| Formula | Space group | Theory | Remark | Maximum zone-center phonon frequency (no LO-TO splitting) [cm-1] |
|---|---|---|---|---|
| Ca2CoPO6 | Fm-3m, no. 225 | DFT-PBEsol | without LO-TO splitting | 843 |